YScCu2Te4 (P2/m); r2SCAN meta-GGA; mean atomic volume: 27.4 Å3/atom
anti-K2NiF4-type K4OBr2; vdW-DF-cx (remark: doubtful); direction-averaged hole mass m_h (harmonic mean): 1.521 mₑ
MnCo4In5 (P4/mmm); PBEsol+DMFT; maximum long-time d-shell magnetic moment in the paramagnetic phase: 3.128 μB; instantaneous d-shell moment (maximum over sites): 3.352 μB
TlBr2I (P63/mmc); HSE06 hybrid DFT; calculated lowest direct band-gap energy E_dir: 2.870 eV; elastic stiffness constant C11: 9.39 GPa; elastic stiffness constant C12: 7.22 GPa; elastic stiffness constant C13: 9.67 GPa; elastic stiffness constant C33: 20.17 GPa; elastic stiffness constant C44: 0.22 GPa
PSF3 (Pmn21), under an applied pressure of 4 GPa; HSE06+D3; calculated band gap: 6.12 eV
B20 CoGe (P213), (001) biaxial strain, ε = -2.4%; PET-OMat-S (machine-learned potential); mean atomic volume: 12.2 Å3/atom
BaGd2Se3 (C2/m); r2SCAN meta-GGA; electronic DOS in a window of about ±0.4 eV centered on the Fermi energy: 0.562 states/eV per atom; largest local spin magnetic moment μ_spin: 7.121 μB
YZrNO2 (I212121), under an applied pressure of 8 GPa; optB86b-vdW; calculated band gap: 2.32 eV